DFT results

Compound	Symmetry	System	Method	Remark	Result
L12 TiAl3	Pm-3m	-1% uniaxial strain along [110]	PET-MAD-S 1.6 (machine-learned potential)	-	atomic volume 15.4 A^3/atom
CaTi2O4	Cmcm	-0.5% (001) biaxial strain	PBEsol+DMFT	-	maximum long-time d-shell magnetic moment in the paramagnetic phase 0.228 Bohr magnetons; highest instantaneous on-site magnetic moment of the d electrons 1.337 Bohr magnetons; quasiparticle mass renormalisation 1.449
TaAlF5	Immm	-	DFT (r2SCAN)	doubtful: a missing or small moment may come from starting with too little spin, or none	atomic volume 12.7 A^3/atom
CsO2Cl	Cmcm	+3% (100) biaxial strain	hybrid DFT (HSE06)	-	maximum first-shell Cs–neighbour separation r_max 3.420 Å; relative change in the (100) interplanar spacing -2.545 %